First-principles data

Compound	Symmetry	System	Theory	Result
diamond (C)	-	substitutional Be atom (Be_{C}), charge state 0, S = 1, approximately Cs symmetry	r2SCAN on HSE06 geometries	net spin on all the Be atoms 0.19 electrons; net spin on all the C atoms 1.80 electrons
4H-SiC	P6_3mc	Be-for-Si substitution neighboring a vanadium-for-Si substitution, 4H, charge state -2, S = 1/2, hexagonal and quasi-cubic Si sites, approximately Cs symmetry	PBEsol on HSE06 geometries	net spin on all the Be atoms 0.00 electrons; net spin on all the C atoms -0.01 electrons; net spin on all the Si atoms 0.10 electrons; net spin on all the V atoms 0.92 electrons
hexagonal GaN	-	Be-for-Ga substitution neighboring a Zn-for-Ga substitution (Be_{Ga}–Zn_{Ga}), q = -1, S = 1/2, approximately C1 symmetry	DD-PBE0 on HSE06 geometries	net spin on all the Be atoms 0.00 electrons; net spin on all the Ga atoms 0.00 electrons; net spin on all the N atoms 0.97 electrons; net spin on all the Zn atoms 0.04 electrons